DFT results

Within r²SCAN+D4, iodyl fluoride (Pnma) is found to have a total magnetic moment per atom of 0.00 μB per atom.
Within DFT (PBE), LuNbCo2Sb2 (I-42d) is found to have a total magnetic moment per atom of 0.00 μB per atom.
Within r²SCAN+rVV10, Ag$_{5}$RbTe$_{3}$ (P4/mmm) is found to have a total magnetic moment per atom of 0.00 μB per atom.
B2H6 (C2/m) was studied in r²SCAN+D4, where its total magnetic moment per atom equals 0.00 μB per atom.
cotunnite (lead chloride) (Pnma) was studied in HSEsol, where its total magnetic moment per atom equals 0.00 μB per atom.
Within r²SCAN+U, cubic double perovskite MoMnSr$_{2}$O$_{6}$ is found to have a total magnetic moment per atom of 0.00 μB per atom.
Within r2SCAN meta-GGA, dibarium silicide (Pnma) is found to have a total magnetic moment per atom of 0.00 μB per atom.
La$_{4}$Sb$_{3}$O$_{4}$ (Amm2) was studied in r²SCAN+rVV10, where its total magnetic moment per atom equals 0.00 μB per atom.
AlLiCs$_{2}$Cl$_{6}$ (Fm-3m) was studied in PBE0, where its total magnetic moment per atom equals 0.00 μB per atom.
La9Ni2As8 (R-3m) was studied in r2SCAN meta-GGA, where its total magnetic moment per atom equals 0.03 μB per atom.
ordered BaAs$_{0.5}$P$_{2.5}$ (P1) was studied in r²SCAN+rVV10, where its total magnetic moment per atom equals 0.00 μB per atom.
Within r2SCAN meta-GGA, Eu2NiBeSi2 (P-6m2) is found to have a total magnetic moment per atom of 0.00 μB per atom.